First-principles data

We ran r2SCAN on SrDy2Al2O7 (space group I4/mmm) and found that its distance between the nearest aluminum and oxygen atoms is 1.85 angstrom, its distance between the nearest dysprosium and oxygen atoms is 2.21 angstrom and its distance between the nearest strontium and oxygen atoms is 2.61 angstrom.